DFT results

Crystal & Space group & Case & Method & Remark & Quadrupole coupling eQVzz/h of ³³S [MHz] \\
\hline
monoclinic HfO2 & P21/c & Ca on Hf's site next to S on O's site, charge +1, spin 1/2, on the O site with 3 Hf at a mean 2.08 Å, about C1 symmetry, nucleus: S with 1 O at 1.64 Å, 2 Hf at 2.50 to 2.60 Å and 1 Ca at 2.68 Å, part of the defect and with the most spin & PBEsol on HSE06 geometries & this charge is never the stable one; the sign means little, as η is near 1 & -45.3 \\